First-principles data

formula, space group, system, functional, average displacement of first-nearest-neighbor atoms away from the defect site [Å], largest host-atom relaxation distance [Å]
Y3ScO6, Cmc21, "neutral Y-on-Sc antisite, 40-atom cell", DFT-r2SCAN, 0.109, 0.161